Calculated properties

compound	space group	theory	density [g/cm³]	cohesive energy [eV/atom]	states at Fermi level [per eV per atom]
Y2BiTh2O6	I4/mmm	DFT (r2SCAN)	8.27	7.20	0.056